Computed values

r2SCAN+rVV10 on rev-vdW-DF2 geometries run on bare tetragonal SrTiO3(001), TiO2-ended, ordered monolayer of the phosphonic acid C12H27O3P (R-PO(OH)2 → RPO3H* + H*, R = dodecyl, H* on a surface anion) (remark: not checked against measurements; a small difference, which magnifies errors) finished: energy change per molecule added on taking the packing density from 2.20 to 3.30 per nm² (negative if energy is released) = -4.9 eV
hybrid DFT (HSE06) run on monoclinic Ga2O3, Mg_Ga-Zn_Ga complex, ground-state structure at each charge state q (remark: the spin is unsure; not checked against measurements) finished: acceptor level (0/−) above Ev = 1.00 eV, pressure coefficient of the (0/-1) charge transition level with respect to the valence band edge = -9 meV/GPa, pressure derivative of the (0/-1) level depth below the conduction-band minimum = 56 meV/GPa
RPBE ΔSCF on r2SCAN+rVV10 geometries run on (111) face of TiN with NH filling all positions of the missing next nitrogen layer, N atom (bonded to N and 3 Ti of the surface) of adsorbed atomic N, surface coverage 1.08 nm⁻² (remark: not checked against measurements; an idealized termination; a bond of the surface opens) finished: N 1s BE shift from N with 3 bonded H neighbors in NH3 vapor (WF of the adsorbate-free surface added) = -5.68 eV
RPBE run on Rh_2/IrO2(110) (clean surface), best structure from the search, no reaction with the substrate (remark: the same calculation in r2SCAN+rVV10 missed its lab check; may include a change of the surface itself; the thin slab distorts) finished: binding energy per atom relative to isolated adatoms (positive = bound) = 0.55 eV, detachment energy of one atom to an isolated adatom = 1.10 eV, energy per atom above the bulk-metal reference = 1.27 eV, binding energy per atom relative to free atoms (positive = bound) = 3.71 eV